Simulation summary

| compound | symmetry | functional | result |
|---|---|---|---|
| monoclinic GaSbO3 | Cc, monoclinic | r2SCAN shifted to the HSE06 gap | refractive index at 589 nm (along b) 2.03; refractive index at 589 nm (at 51° from a) 2.03; refractive index at 589 nm (at 29° from c) 2.11 |
| monoclinic C6H6Cl2KNO3S | P21/c, monoclinic | r2SCAN+rVV10 shifted to the HSE06 gap | refractive index at 589 nm (nearly perpendicular to the ab plane) 1.70; refractive index at 589 nm (along b) 1.75; refractive index at 589 nm (at 9° from a) 1.88 |
| trigonal KAgTiF6 | P312, trigonal | r2SCAN shifted to the HSE06 gap | refractive index at 589 nm (across c) 1.53; refractive index at 589 nm (along c) 1.49 |
| C12H8CuN5S2 | P-1 | r2SCAN+rVV10 shifted to the HSE06 gap | refractive index at 589 nm (at 47° from c) 1.82; refractive index at 589 nm (at 40° from b) 1.98; refractive index at 589 nm (at 36° from a) 2.07 |
| EuSnI4 | P2/m | r2SCAN+rVV10 shifted to the HSE06 gap | refractive index at 589 nm (along a) 2.17; refractive index at 589 nm (along c) 2.24; refractive index at 589 nm (along b) 2.27 |
| Rb3Ho2ErTe6 | C2/m | r2SCAN+rVV10 shifted to the HSE06 gap | refractive index at 589 nm (perpendicular to the ab plane) 2.56; refractive index at 589 nm (along a) 2.82; refractive index at 589 nm (along b) 2.82 |
| triclinic PtC10N2H8Br2Cl2 | P-1, triclinic | r2SCAN+rVV10 shifted to the HSE06 gap | refractive index at 589 nm (nearly perpendicular to the bc plane) 1.72; refractive index at 589 nm (at 5° from b) 2.04; refractive index at 589 nm (at 11° from c) 2.17 |
| CsBiSnTe3 | P21/m | r2SCAN+rVV10 shifted to the HSE06 gap | refractive index at 589 nm (along b) 3.61; refractive index at 589 nm (at 31° from a) 3.48; refractive index at 589 nm (at 53° from c) 4.17 |